Calculated properties

* ($\bar{1}$11) facet of monoclinic HfO$_{2}$ bearing 2.3 terminal and 6.9 bridging chlorine atoms per square nanometer, reaction Cl* + aniline → NHPh* + HCl, 1.31 nm² cell, gas at 10 Pa: transition-state theory on HSE06-D3(BJ)//r²SCAN+rVV10 (remark: r2SCAN+rVV10 missed its lab check on sticking probabilities; a lower path may exist; includes the strain of a crowded layer; the saddle may be that of another motion) log10 of net reaction events per site per second at 150 °C, disregarding competing reactions -10.6, log10 of net reaction events per site per second at 250 °C, disregarding competing reactions -8.9, log10 of net reaction events per site per second at 350 °C, disregarding competing reactions -7.7, log10 of net reaction events per site per second at 450 °C, disregarding competing reactions -6.9
* TiN(111), with a full layer of O in the places of the next N, and H on one O in three, reaction O-H* + Ru(cymene)(chd) → O-Ru(cymene)(chd·H)* (Ru(cymene)(chd) = (1,3-cyclohexadiene)(p-cymene)ruthenium), 0.93 nm² cell: RPBE//r²SCAN+rVV10 (remark: r2SCAN+rVV10 missed its lab check on barriers; a higher saddle may lie on the way; crowded by its periodic images) ΔE‡ (from the adsorbed state) 1.93 eV, ΔE‡ relative to the separated reactants 2.30 eV